Calculated properties

wz-GaN:Mg,Sn with 4.17% Mg and 4.17% Sn as percentages of all cation sites (fully relaxed, single Ga₄₄Mg₂Sn₂N₄₈ SQS) was studied in r²SCAN+rVV10 (remark: not checked against measurements), where its piezoelectrically stiffened longitudinal sound velocity along the c axis equals 8.02 km/s.
Within HSE06 hybrid DFT, wz-AlN:Be,Sn with 12.5% Be and 12.5% Sn as percentages of all cation sites (fully relaxed, single Al₃₆Be₆Sn₆N₄₈ SQS) is found to have a piezoelectrically stiffened longitudinal sound velocity along the c axis of 9.67 km/s.
Within r2SCAN meta-GGA, wz-AlN:Zn,Ti with 8.33% Zn and 8.33% Ti as percentages of all cation sites ((0001) film, +2% epitaxial strain, one Al₄₀Zn₄Ti₄N₄₈ SQS supercell) (remark: not checked against measurements) is found to have a piezoelectrically stiffened longitudinal sound velocity along the c axis of 9.56 km/s.
Within r2SCAN meta-GGA, wurtzite GaN with Gd on 16.7% of the cation sites ((0001) film at +2% biaxial strain, one quasi-random Ga40Gd8N48 cell) (remark: not checked against measurements) is found to have a piezoelectrically stiffened longitudinal sound velocity along the c axis of 6.62 km/s.
Within r²SCAN+rVV10, Zr-doped wurtzite GaN with Zr on 6.25% of cation sites and charge-compensating vacancies on 2.08% of cation sites (fully relaxed, single Ga₄₄Zr₃N₄₈ SQS) (remark: not checked against measurements) is found to have a piezoelectrically stiffened longitudinal sound velocity along the c axis of 7.71 km/s.
Within DFT (PBEsol), wurtzite AlN containing 4.17 at.% dysprosium relative to total cations (fully relaxed, single Al₄₆Dy₂N₄₈ SQS) is found to have a piezoelectrically stiffened longitudinal sound velocity along the c axis of 9.95 km/s.
wz-AlN:Li,Si with 4.17% Li and 8.33% Si as percentages of all cation sites (fully relaxed, single Al₄₂Si₄Li₂N₄₈ SQS) was studied in r2SCAN meta-GGA, where its piezoelectrically stiffened longitudinal sound velocity along the c axis equals 11.10 km/s.
wurtzite AlN with 8.33% Mg on the cation sublattice and 8.33% O on the anion sublattice (fully relaxed, single Al₄₄Mg₄N₄₄O₄ SQS) was studied in r2SCAN meta-GGA, where its piezoelectrically stiffened longitudinal sound velocity along the c axis equals 10.80 km/s.
Within r2SCAN meta-GGA, wz-GaN:Zn,Hf with 4.17% Zn and 4.17% Hf as percentages of all cation sites (fully relaxed, single Ga₄₄Zn₂Hf₂N₄₈ SQS) (remark: not checked against measurements) is found to have a piezoelectrically stiffened longitudinal sound velocity along the c axis of 7.71 km/s.
wurtzite GaN containing 16.7 at.% scandium relative to total cations ((0001) film, +3% epitaxial strain, one Ga₄₀Sc₈N₄₈ SQS supercell) was studied in r2SCAN meta-GGA (remark: not checked against measurements), where its piezoelectrically stiffened longitudinal sound velocity along the c axis equals 7.18 km/s.
wurtzite AlN with Y on 8.33% of the cation sites, with the dopants filling whole columns along c (stress-free, Al44Y4N48 cell) was studied in HSE06 hybrid DFT, where its piezoelectrically stiffened longitudinal sound velocity along the c axis equals 10.38 km/s.
wurtzite Ga₀.₇₅Sc₀.₂₅N containing 4.17 at.% lanthanum relative to total cations (fully relaxed, single Ga₃₄Sc₁₂La₂N₄₈ SQS) was studied in r2SCAN meta-GGA (remark: not checked against measurements), where its piezoelectrically stiffened longitudinal sound velocity along the c axis equals 7.07 km/s.
Within r2SCAN meta-GGA, wurtzite ZnS (stress-free) (remark: not checked against measurements) is found to have a piezoelectrically stiffened longitudinal sound velocity along the c axis of 6.07 km/s.
Within DFT-LDA, wurtzite GaN containing 25 at.% indium relative to total cations (fully relaxed, single Ga₃₆In₁₂N₄₈ SQS) (remark: not checked against measurements) is found to have a piezoelectrically stiffened longitudinal sound velocity along the c axis of 7.38 km/s.
wurtzite ZnO containing 25 at.% calcium relative to total cations ((0001) film, 0% epitaxial strain, one Zn₃₆Ca₁₂O₄₈ SQS supercell) was studied in r²SCAN+rVV10 (remark: not checked against measurements), where its piezoelectrically stiffened longitudinal sound velocity along the c axis equals 5.95 km/s.
wurtzite GaN with Gd on 8.33% of the cation sites ((0001) film at -3% biaxial strain, one quasi-random Ga44Gd4N48 cell) was studied in DFT (PBEsol) (remark: not checked against measurements), where its piezoelectrically stiffened longitudinal sound velocity along the c axis equals 7.51 km/s.